Calculated properties

formula	space group	case	theory	remark	result
wurtzite AlN	P63mc	vacancy of N, charge +2, spin 1/2, about C3v symmetry, nucleus: N with 4 Al at 1.83 to 1.92 Å, 1.83 Å from the atom with the most spin, mean of 6 alike	PBEsol on HSE06 geometries	-	¹⁴N Fermi contact hyperfine constant 3.11 MHz; dipolar hyperfine coupling T of ¹⁴N (A∥ = A_iso + 2T) 0.96 MHz; ¹⁴N nuclear quadrupole coupling constant 0.40 MHz; Voronoi atomic spin population ρ 0.019 electrons
amorphous oxide with a metal composition of In:Ga:Zn = 4:1:1	-	O atom (bonded to 1 In, 1 Ga and 2 Zn; 3.35 Å from the defect) at an O vacancy (charge 0; the missing O was bonded to 3 In and 1 Zn; nearest metals In at 1.7 Å, In at 2.1 Å, Zn at 2.3 Å, In at 2.4 Å and Zn at 3.3 Å)	HSE06 on r2SCAN geometries	such values missed their lab check; a learned potential made the glass; it may ionize in a larger cell	NQCC C_Q for ¹⁷O 2.27 MHz
Zr-doped wurtzite Al0.75Sc0.25N with Zr on 6.25% of cation sites and charge-compensating vacancies on 2.08% of cation sites	-	(0001)-oriented film at -3% biaxial strain, single Al32Sc12Zr3N48 special quasirandom structure	r2SCAN+rVV10	this method missed its lab check	kt² 10.0 %
reaction SiC* → C* + Si* on Al-terminated Al3Ti(110)	-	-	harmonic transition-state theory on r2SCAN+rVV10//rev-vdW-DF2	the same calculation in rev-vdW-DF2 missed its lab check on barriers	log₁₀ of the forward rate constant k_f (s⁻¹) at 200 °C 0.8; log₁₀ of the forward rate constant k_f (s⁻¹) at 300 °C 2.9; log₁₀ of the forward rate constant k_f (s⁻¹) at 400 °C 4.4; log10(k_rev/s⁻¹) at 300 °C, per site at unit coverages 8.5